Calculated properties

With DFT (r2SCAN), we obtain for a Ga atom (bonded to 4 O; 2.96 Å from the defect) at an O vacancy (charge 0; the missing O was bonded to 1 In and 2 Ga; nearest metals Ga at 1.9 Å, In at 2.2 Å, Ga at 3.0 Å, In at 3.0 Å and Zn at 3.5 Å) in amorphous InGaZnO4 (remark: not checked against measurements; a learned potential made the glass; includes a lasting rearrangement of the glass; with the core hole its sign may differ) an initial-state Ga 1s core-level shift (CLS) from the mean Ga binding energy in the defect-free film of -0.03 eV and a change in the atom's initial-state Ga 1s binding energy on introducing the defect of 0.15 eV.